DFT results

r²SCAN+rVV10 with HSE06 band edges predicts that Fm-3m Al(100) on Pnnm In4Te3(010) (remark: this method failed a lab check: a barrier's change between two metals on one substrate) has an electron barrier of 0.33 eV and a hole barrier of 0.14 eV.
r²SCAN+rVV10 predicts that palladium monotelluride (10-10) [P6_3/mmc]/Ti3Se4 (10-10) [P6_3/m] has a shortest distance across of 2.52 Å and a contact potential of 1.33 eV.
r²SCAN+rVV10 with HSE06 band edges predicts that P-4m2 InGaP2(112) [zincblende (110)] on Fd-3m La2Zr2O7(110) has a valence offset (film less substrate) of 2.80 eV and a conduction offset (film less substrate) of -0.96 eV.
r²SCAN+rVV10 gives Fm-3m Co(110) on R3m GeTe(11-20) a shortest distance across of 2.30 Å and an interface dipole of 0.10 eV.